{"compound": "corundum (aluminum oxide)", "system": "Taᵢ defect, spin magnetic moments of 1 and 2 μB in charge states +2 and +1, respectively", "method": "r²SCAN", "remark": "one charge is never the lowest (negative U); such values missed their lab check", "emission width at 0 K (electron capture at charge +2) [eV]": 0.74, "emission width at 0 K (hole capture at charge +1) [eV]": 0.74}
{"compound": "α-cristobalite SiO₂(101) surface with 4.9 single silanol groups per nm²", "system": "band of the antisymmetric C-H stretch of CH3 bonded to N (the higher in wavenumber of 2 such; 10 modes per cell) at the reacting site after the step Al-O-H* + Hf(NMe2)4 → Al-O-Hf(NMe2)3* + HNMe2 (earlier: AlMe3 monomer binds at O-H and loses Me as CH4, then H2O replaces the grafted group's Me with OH, releasing CH4 (twice)), A_cell = 1.6 nm²", "method": "r2SCAN+rVV10", "remark": "such values missed their lab check in r2SCAN+rVV10; the product may have lower forms", "harmonic wavenumber (intensity-weighted mean) [cm-1]": 3019, "anharmonic wavenumber (Morse estimate) [cm-1]": 2889, "harmonic wavenumber with D in place of H [cm-1]": 2235}
{"compound": "amorphous In-Ga-Zn oxide (In:Ga:Zn = 1:1:2)", "system": "36 Zn atoms, defect-free, quenched sample 7", "method": "r²SCAN", "remark": "not checked against measurements; a learned potential made the glass", "mean initial-state Zn 1s binding-energy shift (of the 33 bonded to 4 O, relative to the mean of all) [eV]": -0.03}
{"compound": "(001)-oriented monoclinic HfO₂ after surface hydroxylation (7.6 × 10¹⁴ OH/cm² in bridging sites)", "system": "Cl atom (bonded to Mo) of intact adsorbed MoO2Cl2, adsorbed at a surface density of 0.95 × 10¹⁴ per cm²", "method": "r2SCAN ΔSCF on r2SCAN+rVV10 geometries", "remark": "not checked against measurements", "core-level Cl 2p3/2 binding-energy shift (relative to Cl bonded to Mo in gaseous MoO2Cl2) [eV]": -2.27, "initial-state part of the Cl 2p3/2 shift (relative to Cl bonded to Mo in gaseous MoO2Cl2) [eV]": -0.96, "final-state (screening) part of the Cl 2p3/2 shift (relative to Cl bonded to Mo in gaseous MoO2Cl2) [eV]": -1.31}
{"compound": "the second transition state in the aqueous cleavage of the Ge-Si bond of GeH2(OH)-SiH3 (a cluster model of SiGe) by NH2O⁻", "system": "3 further explicit waters, etchant at 1 mol/L, associative path; at this point: Ge-Si breaks", "method": "B3LYP-D4/C-PCM", "Ge-Si distance (bond to the leaving group) [Å]": 3.411, "magnitude of the imaginary frequency [cm-1]": 49}
{"compound": "amorphous indium gallium zinc oxide with an atomic ratio of In:Ga:Zn = 5:1:6", "system": "O atom (bonded to 1 In and 3 Zn; 3.00 Å from the defect) at an O vacancy (charge 0; the missing O was bonded to 4 Zn; nearest metals Zn at 1.5 Å, Zn at 1.6 Å, Zn at 1.7 Å, Zn at 2.9 Å and Zn at 3.2 Å)", "method": "r²SCAN", "remark": "not checked against measurements; a learned potential made the glass; with the core hole its sign may differ", "initial-state O 1s binding-energy shift (relative to its element's mean in the defect-free film) [eV]": 0.03, "initial-state O 1s binding-energy shift (relative to the same atom without the defect) [eV]": 0.17}
{"compound": "a parallel bilayer of GaSe in AbbA BccB stacking", "system": "at +2% biaxial strain, sites lettered from the bottom, anions in capitals", "method": "optB86b-vdW", "remark": "not checked against measurements", "valence band maximum relative to the vacuum above [eV]": -5.579, "conduction band minimum relative to the vacuum above [eV]": -4.540}
{"compound": "amorphous indium-zinc oxide (2:1 In:Zn)", "system": "In atom (bonded to 6 O; 2.48 Å from the defect) at interstitial H (charge +1; as a hydroxyl; nearest metals Zn at 2.4 Å, In at 2.5 Å, In at 2.6 Å, In at 2.7 Å and Zn at 2.8 Å)", "method": "r²SCAN", "remark": "such values missed their lab check, which had only other elements; a learned potential made the glass", "quadrupole coupling C_Q of ¹¹⁵In [MHz]": -264, "field-gradient asymmetry η": 0.13}
{"compound": "hexagonal MoC (molybdenum monocarbide)", "space_group": "P6̄m2, hexagonal", "system": "tantalum diffusing by the vacancy mechanism, substitutional on the Mo site, paired with V_Mo", "method": "r²SCAN", "remark": "not checked against measurements; activation energies built on it missed their lab check", "migration barrier (within the (001) plane) [eV]": 3.05, "upper bound on the migration barrier (in all three dimensions) [eV]": 3.25, "top of the highest hop in which the guest moves (above the lowest guest-vacancy pair) [eV]": 2.59}
{"compound": "amorphous indium gallium zinc oxide with an atomic ratio of In:Ga:Zn = 1:4:1", "system": "O atom (neighbours Ga at 1.84 Å (which has 4 O), Ga at 1.89 Å (5 O), Ga at 2.22 Å (5 O); 3.43 Å from the defect) at an O vacancy (charge 0; the missing O was bonded to 3 Ga; nearest metals Ga at 1.5 Å, Ga at 1.6 Å, Ga at 2.6 Å, Ga at 3.5 Å and Zn at 3.5 Å), 1 eV broadening applied, energy calibrant: measured ZnO peak", "method": "r2SCAN with half a core hole", "remark": "not checked against measurements; a learned potential made the glass", "peak cross-section of the O K-edge absorption (1st of 3 peaks) [Mb]": 0.83, "peak cross-section of the O K-edge absorption (2nd of 3 peaks) [Mb]": 1.00, "peak cross-section of the O K-edge absorption (3rd of 3 peaks) [Mb]": 0.46}
{"compound": "AlAs (F-43m) with Ge on 6.25% of the As sites (1.4×10²¹ cm⁻³)", "system": "periodic array of neutral dopants, at the undoped r2SCAN lattice, no spin-orbit coupling", "method": "TASK on r2SCAN geometries", "remark": "the same calculation in HSE06 missed its lab check; the mass is rough, as the band is strongly mixed", "optical effective mass of the holes [m_e]": 0.557, "unscreened plasma energy [eV]": 1.84}
{"compound": "amorphous InGaZnO4 of low density (5.53 g/cm³)", "system": "O atom (of a hydroxyl; neighbours Ga at 1.94 Å (which has 4 O), Zn at 2.08 Å (4 O), Zn at 2.11 Å (4 O); H at 0.986 Å; 0.99 Å from the defect) at interstitial H (charge +1; as a hydroxyl; nearest metals Zn at 2.5 Å, Ga at 2.5 Å, Zn at 2.5 Å, Ga at 2.7 Å and Zn at 3.0 Å)", "method": "r2SCAN with a full core hole", "remark": "such values missed their lab check; a learned potential made the glass", "shift of the onset of the O K-edge absorption (relative to the same atom without the defect) [eV]": 2.28, "shift of the centroid of the O K-edge absorption (relative to the same atom without the defect) [eV]": 0.87}
{"compound": "tetragonal Ta₄N₅", "space_group": "I4/m, tetragonal", "system": "Ge solute, rich limits from the elemental reference phases or the onset of spontaneous vacancy formation, neglecting secondary compound phases", "method": "RPBE on r2SCAN geometries", "remark": "not checked against measurements; this route is in doubt", "equilibrium activation energy of diffusion as an interstitial, from its most stable site (Ta-rich) [eV]": 4.93, "equilibrium activation energy of diffusion as an interstitial, from its most stable site (N-rich) [eV]": 5.54}
{"compound": "initially bare Ge(100), with buckled dimers (p(2×2)), after adsorbing 6.3 Br per nm²", "system": "reaction 1/2 Br2(g) → Br(surface), 1.28 nm² cell", "method": "RPBE//r2SCAN+rVV10", "remark": "r2SCAN+rVV10 missed its lab check on metals", "mean reaction energy (from 4.7 per nm² up to this coverage) [eV]": -1.25}
{"compound": "amorphous Nb2O5", "system": "one N2 molecule, at one cell's bottleneck, in a ring of 5 Nb and 5 O atoms, centred 1.98 Å from the nearest atom of the undisturbed glass, closest contact N to O 2.29 Å", "method": "r2SCAN+rVV10", "remark": "not checked against measurements; a learned potential made the glass; bonds of the glass change", "barrier to permeation (highest point of the easiest path through the glass, relative to the free gas) [eV]": 2.60, "barrier to diffusion (highest point of the easiest path through the glass, relative to the lowest site) [eV]": 2.55, "zero-point correction to the barrier to permeation [eV]": 0.07}
{"compound": "Hf–O scission reaction between H₃PO₄ and a water-solvated hafnium silicate cluster (HfF₃-OSi(OH)₃)", "system": "pathway with the entering group first bound to the metal, at 1 M etchant with 3 more explicit waters", "method": "ωB97M-V/SMD//B3LYP-D4", "remark": "this method missed its lab check; includes the metal's uptake of water; the metal may hold too few waters; forms with a further bridge, which can be much lower, were left out", "Gibbs energy of the fourth transition state relative to the separated reactants (Hf-O breaks, 25 °C) [kJ/mol]": -65.9}
{"compound": "interstitial H in amorphous In-Sn-Zn oxide (In:Sn:Zn = 1:1:1)", "system": "150-atom sample no. 3", "method": "r2SCAN + transition-state theory", "remark": "a learned potential made the glass; not checked against measurements", "ratio of the proton's diffusivity to the deuteron's (at 100 °C)": 1.1, "ratio of the proton's diffusivity to the deuteron's (at 200 °C)": 1.2, "ratio of the proton's diffusivity to the deuteron's (at 300 °C)": 1.3, "ratio of the proton's diffusivity to the deuteron's (at 400 °C)": 1.4}
{"compound": "bare (0001) β-Si₃N₄", "system": "Xe atom (bonded to Si of the surface) of reacted XeF2 (split into Xe (on Si) and 2 × F (on Si)), adsorbed at a surface density of 0.67 × 10¹⁴ per cm²", "method": "r2SCAN ΔSCF on r2SCAN+rVV10 geometries", "remark": "not checked against measurements; the surface is metastable, as it has a lower form; other products may be lower; less sure, as electrons probably drifted into a level that the hole pulls down", "core-level Xe 3d5/2 binding-energy shift (relative to Xe bonded to 2 F in gaseous XeF2) [eV]": -3.12, "final-state (screening) part of the Xe 3d5/2 shift (relative to Xe bonded to 2 F in gaseous XeF2) [eV]": -1.24}
{"compound": "reaction H2O* → OH* + H* on Si-terminated IrSi(011) (axes b < a < c) precovered with 5.1 OH per nm²", "system": "lateral cell area: 1.57 nm²", "method": "optB88-vdW//rev-vdW-DF2", "remark": "the same calculation in rev-vdW-DF2 missed its lab check on clean surfaces' barriers; it binds differently on the clean surface", "energy of the transition state less that on the clean surface, both relative to the gas [eV]": 0.76}
{"compound": "Si₃H₈(ads) → SiH₃SiHSiH₃(ads) + H(ads) on WSi₂(112) (tetragonal, Si termination, O precoverage 12.9 nm⁻²)", "system": "lateral cell area: 1.24 nm²", "method": "r2SCAN+rVV10//rev-vdW-DF2", "remark": "not checked against measurements; the surface itself rearranges; it may split as it lands; may include a further rebuilding of the surface", "reaction energy (each species adsorbed separately) [eV]": -0.40}
{"compound": "amorphous indium-gallium oxide (1:1 In:Ga)", "system": "O atom (bonded to 1 In and 2 Ga; 3.84 Å from the defect) (the lower in shift of 2 such) at an O vacancy with one H 2.4 Å away (charge -1; as H on metal; the missing O was bonded to 1 In and 2 Ga; the metals nearest to the vacant site are Ga at 1.3 Å, In at 1.9 Å, Ga at 2.2 Å, Ga at 3.6 Å and In at 3.6 Å)", "method": "r²SCAN", "remark": "not checked against measurements; a learned potential made the glass; metals trap two of the electrons, and in HSE06 such forms are almost never as stable as charge +1; without the cell's charged background, about 0.2 eV higher per unit of positive charge; with the core hole its sign may differ", "initial-state O 1s binding-energy shift (relative to its element's mean in the defect-free film) [eV]": 0.17, "initial-state O 1s binding-energy shift (relative to the same atom without the defect) [eV]": -0.13}
{"compound": "InGaAs₂", "system": "Ga PKA, CuAu-type ordered zincblende, As_4 first-neighbour shell, 144 atoms, T = 0 K, direction about 3° from [001] and 55° to the closest bond, passing 1.9 Å from the As atom 4.6 Å ahead, one MD run with a 14.3 eV recoil", "method": "r2SCAN molecular dynamics", "potential energy over the perfect crystal's (at 652.35 fs) [eV]": 8.43}
{"compound": "Si-O bond breaking by H₃PO₄(aq) in SiO₂ modeled as a Si(OH)₃-OSiH₃ cluster", "system": "1 additional explicit water molecule(s), etchant 1 mol/L, associative pathway", "method": "ωB97M-V/C-PCM//B3LYP-D4", "remark": "this method missed its lab check", "Gibbs energy barrier at 25 °C (largest rise from the reactants or any minimum reached first) [kJ/mol]": 75.8, "log10 of the Eyring rate per bond in s⁻¹ (25 °C, 1 mol/L of etchant)": -0.5}
{"compound": "Aurivillius-phase strontium bismuth tantalate", "space_group": "Cmc2₁, orthorhombic", "system": "Ir_Ta defect", "method": "r2SCAN with HSE06 band edges", "remark": "spin-orbit coupling matters here, and is left out; less sure for a partly filled d or f shell; a charge may not be stable; the host's gap is unsure", "transition level above valence band (+2/+1) [eV]": 0.82, "transition level below conduction band (+2/+1) [eV]": 2.94}